Simulation summary

compound, symmetry, case, functional, remark, result
transition state for the gas-phase ligand-exchange reaction TiCl4 + SiH2Cl2 → TiHCl3 + SiHCl3, -, singlet PES, ωB97X-D3(BJ), -, Ti-Cl distance (breaking bond) 2.39 Å; Ti-Cl Mayer bond order (breaking bond) 0.64; Si-H distance (breaking bond) 1.61 Å; Si-H Mayer bond order (breaking bond) 0.47; Ti-H distance (forming bond) 1.78 Å; Ti-H Mayer bond order (forming bond) 0.46
bare Ru(0001) slab, -, "reaction [C2H5O]* + Hf(NMe2)4 → NMe2* + [C2H5O]Hf(NMe2)3 (Hf(NMe2)4 = tetrakis(dimethylamido)hafnium) at a full inhibitor layer of ethanol (bound by EtOH → C2H5O* + ½ H2; 5.7 per nm²), cell footprint 1.57 nm², gas pressure set to 10 Pa", transition-state theory on optB88-vdW//r2SCAN+rVV10, "not checked against measurements; from a constrained structure, not a true saddle; the top may be a constrained point on the way into the layer; with estimated vibrations", log10 of the rate constant of the reaction from the adsorbed state in s⁻¹ (250 °C) -7.3
H-terminated Ge(111), -, "reaction SiH4(g) + H* → SiH3* + H2(g) (exchange with a surface group; the molecule's Si atom gives one of its own H atoms to the leaving group, and takes the surface's) at a surface Ge atom, surface cell area 1.25 nm²", r2SCAN+rVV10, -, lower bound on the transition state's imaginary frequency 1046 cm-1
CuAu-ordered Ga0.5Al0.5As, #115, "ruthenium incorporated on the aluminum sublattice, atomically ordered alloy", DD-RSH-CAM, -, "distance from the Ru atom to its nearest neighbour, As (charge +1) 2.35 Å; displacement of the Ru atom from the lattice site (charge +1) 0.04 Å; distance from the Ru atom to its nearest neighbour, As (charge 0) 2.37 Å; displacement of the Ru atom from the lattice site (charge 0) 0.09 Å; distance from the Ru atom to its nearest neighbour, As (charge -1) 2.39 Å; displacement of the Ru atom from the lattice site (charge -1) 0.03 Å"
"cleavage of hydrogen from surface-bound CH3CHCH, with CH3CHC and H both staying adsorbed, on θ-CuAl2(001) terminated by aluminum", -, -, rev-vdW-DF2, not checked against measurements, reaction energy (each species adsorbed separately) 0.77 eV
bare W(110) slab, -, "reaction MoCl5 → MoCl5* (between the inhibitors) at a full inhibitor layer of hexanethiol (bound by HexSH → C6H13S* + ½ H2; 6.1 per nm²), less one molecule per cell,, 1.48 nm² surface unit cell", r2SCAN+rVV10, "not checked against measurements; the inhibitors move aside, over an unknown barrier; the reference layer relaxed to a lower form", reaction energy (from the separated reactants to the adsorbed products) -3.87 eV
Cu, #225, Mn_Cu at the (111) CTB, RPBE on r2SCAN geometries, not checked against measurements, "segregation energy (on the site nearest the fault plane, negative if bound) 0.006 eV; segregation energy (on the lowest site near the fault, negative if bound) -0.005 eV"
zircon-type HfSiO4, -, "hydrogen interstitial complexed with yttrium incorporated on the hafnium sublattice, charge 0, C1 symmetry, local vibrational mode: the highest of 4, mainly a stretch of O-H", r2SCAN, "rough, as the stretch pulls hard on its neighbours", harmonic wavenumber 3271 cm-1; harmonic wavenumber (D in place of the defect's H) 2382 cm-1; harmonic wavenumber (¹⁸O in place of ¹⁶O at an O 0.99 Å from the defect's H) 3261 cm-1
transfer of SiH3 from adsorbed cyclo[C(CH3)(SiH3)CHCHCHCH] to the Si-terminated (011) face of PtSi (axis order b < a < c) to leave an adsorbed MeCp ligand, -, -, optB88-vdW//rev-vdW-DF2, not checked against measurements, reaction energy (each species adsorbed separately) -0.57 eV
"H-passivated Si(001)-2×1, except at the reaction site, with a single Sb atom in the closest non-bonded top-layer site of the same type", -, "reaction Si2H6(g) → SiH3* + SiH3* (dissociative adsorption) at the two atoms of one dimer (bare Si and bare Si), no H on Sb, 2.36 nm² surface cell", RPBE//r2SCAN+rVV10, not checked against measurements, adsorption energy before reaction (negative if bound) 0.12 eV; reaction energy (from the separated reactants to the product) -1.89 eV
the reaction Nb(CH3)3Cl* → Nb(CH3)2Cl* + CH3* on Si-terminated NbSi2(10-12), -, -, optB88-vdW//rev-vdW-DF2, this method puts whole depositions too far uphill; the surface itself rearranges, reaction energy (each species adsorbed separately) -1.40 eV
cation-codoped polar orthorhombic ZrO2 containing Al (6.25% of cation sites) and Ta (6.25% of cation sites), -, "ε_biax = 0%, (001) film, one Zr28Al2Ta2O64 SQS, monodomain, axes: 1 long, 3 along P (P = 0 in fluorite)", PBEsol, not checked against measurements, elastic constant C11 320 GPa; elastic constant C22 366 GPa; elastic constant C33 369 GPa; elastic constant C23 126 GPa; elastic constant C13 98 GPa; elastic constant C12 123 GPa
H-terminated Si(110), -, "reaction Ge2H6(g) + H* → GeH3* + GeH4(g) (exchange with a surface group; the molecule's Ge atom gives one of its own H atoms to the leaving group, and takes the surface's) at a surface Si atom, surface cell area 1.25 nm²", ωB97M-V//r2SCAN+rVV10, not checked against measurements; a lower path may exist, "activation barrier (from the adsorbed state) 1.65 eV; transition-state energy (relative to the separated reactants) 1.35 eV; reverse barrier (from the adsorbed products) 1.65 eV; overall barrier (largest rise from any state to a later one, desorption included) 1.65 eV"
gaseous P(NH2)2, -, name: diamidophosphorus, B2GP-PLYP-D3(BJ)//ωB97X-D3(BJ), not checked against measurements, vertical ionization energy 6.76 eV; adiabatic ionization energy 6.00 eV; adiabatic electron affinity 0.24 eV; anion vertical detachment energy 0.66 eV
amorphous In2O3 (a-In2O3), -, "In atom (bonded to 6 O; 3.75 Å from the defect) at an O vacancy (charge 0; the missing O was bonded to 3 In; nearest metals In at 1.5 Å, In at 2.0 Å, In at 2.3 Å, In at 3.4 Å and In at 3.6 Å)", r2SCAN, not checked against measurements; a learned potential made the glass; it may ionize in a larger cell; with the core hole its sign may differ, initial-state In 1s binding-energy shift (relative to its element's mean in the defect-free film) -0.01 eV; initial-state In 1s binding-energy shift (relative to the same atom without the defect) 0.11 eV
isolated slab with 4 metal-atom layers built from bulk P42/nmc HfO2 in the (001) orientation, -, "indices referred to a 3.6 × 3.6 × 5.2 Å cell, in-plane lattice parameters optimized, as-cut areas used, clean surfaces", LDA on r2SCAN+rVV10 geometries, not checked against measurements, energy of the crystal that it was cut from relative to the bulk monoclinic (P21/c) phase 114.6 meV per cation